When gaseous Hf(OMe)3(OSiMe3)⁻ (doublet, anion of: trimethoxo(trimethylsiloxo)hafnium) is calculated with ωB97X-D3(BJ) (remark: the ion is at best metastable), the highest Hirshfeld spin density on a single methoxy group is 0.04 and the Hirshfeld spin population summed over the trimethylsilanolate ligand is 0.06.